Formula	System	Functional	Remark	ε∞ (mean)
tetragonal (P42/nmc) Hf0.5Zr0.5O2 with Gd on 6.25% of the cation sites, Ge on 3.12% of the cation sites and compensating vacancies on 1.56% of the O sites	stress-free, one quasi-random Zr15Hf14Gd2GeO63 cell	r2SCAN+rVV10	not checked against measurements	4.86
polar orthorhombic (Pca21) ZrO2 with La on 3.12% of the cation sites and H on 1.56% of the anion sites	stress-free, one quasi-random Zr31LaO63H cell	DFT (r2SCAN)	not checked against measurements	5.03
Sr,W-codoped polar orthorhombic Hf0.5Zr0.5O2 (Pca2₁) with 6.25% Sr and 6.25% W on the cation sites	fully relaxed, single Hf14Zr14Sr2W2O64 SQS	DFT (LDA)	not checked against measurements	5.43
monoclinic (P21/c) ZrO2 with Sc on 6.25% of the cation sites and H on 3.12% of the anion sites	stress-free, one quasi-random Zr30Sc2O62H2 cell	DFT (PBEsol)	not checked against measurements	5.28
ZrO2 in the monoclinic P21/c phase, Sc substituting on 3.12% of cation sites and H on 1.56% of anion sites	fully relaxed, single Zr31ScO63H SQS	hybrid DFT (HSE06)	not checked against measurements	4.51
polar orthorhombic (Pca21) HfO2 with Y on 6.25% of the cation sites and V on 6.25% of the cation sites	stress-free, one quasi-random Hf28Y2V2O64 cell	DFT (r2SCAN)	not checked against measurements	4.87
monoclinic (P21/c) HfO2 with Sc on 6.25% of the cation sites and V on 6.25% of the cation sites	stress-free, one quasi-random Hf28Sc2V2O64 cell	hybrid DFT (HSE06)	not checked against measurements	4.40
Ca,W-codoped polar orthorhombic Hf0.5Zr0.5O2 (Pca2₁) with 3.12% Ca and 3.12% W on the cation sites	fully relaxed, single Hf15Zr15CaWO64 SQS	DFT (PBEsol)	not checked against measurements	5.37